Calculated properties

Crystal  System  Method  Remark  Result
Mo-site Cl at the commensurate MoSi2(110)/TaN(0001) heterointerface, with tetragonal MoSi2 and Ta-terminated TaN of WC type  one solute atom per 0.71 nm², matched at 4:9 surface cells, rotated by 0.1°, TaN strained by 2.8% and 2.5%  r2SCAN  not checked against measurements; an idealized interface, with no sites tried inside the TaN; the host has moments that may be an artifact; the conductor would break within itself first  free-surface segregation energy from a substitutional site in bulk MoSi2 (negative if bound) (solute on the MoSi2 fracture surface) -6.86 eV
S substituting for Mo at the coincidence interface of tetragonal MoSi2(110) with two sheets of graphene  one solute atom per 0.71 nm², matched at 4:13 surface cells, rotated by 13.9°, graphene strained by 2.1% and 1.8%  r²SCAN+rVV10  not checked against measurements; an idealized interface, with no sites tried inside the graphene  free-surface segregation energy from a substitutional site in bulk MoSi2 (negative if bound) (solute on the MoSi2 fracture surface) -6.55 eV
Sb substituting for Si at the coincidence interface of tetragonal MoSi2(110) with Si-terminated 3C-SiC(111)  one solute atom per 0.71 nm², matched at 4:9 surface cells, rotated by 0.1°, SiC strained by -2% and -2.3%  r2SCAN  not checked against measurements; an idealized interface, with no sites tried inside the SiC; includes a transfer of charge that parted faces wouldn't have  free-surface segregation energy from a substitutional site in bulk MoSi2 (negative if bound) (solute on the SiC fracture surface) -3.55 eV
S substituting for Si at the coincidence interface of tetragonal MoSi2(110) with bcc Ta(110)  one solute atom per 1.06 nm², matched at 3:7 surface cells, rotated by 24.7°, Ta strained by 1.4% and -3.1%  r2SCAN  not checked against measurements; an idealized interface, with no sites tried inside the Ta; the conductor would break within itself first  free-surface segregation energy from a substitutional site in bulk MoSi2 (negative if bound) (solute on the MoSi2 fracture surface) -2.73 eV